Calculated properties

Formula  Functional  Remark  Al_Ta defect formation energy with chemical potentials from solid Al and solid Ta [eV]  Segregation energy ΔE_seg referenced to a like site 3.3 Å beneath the surface (negative values favour this site) [eV]
Al_Ta in ε-TaN(10-11) (N termination, site depth 0.9 Å)  r²SCAN+rVV10 on rescaled rev-vdW-DF2 geometries  the same calculation in rev-vdW-DF2 missed its lab check on pure metals  0.90  -0.88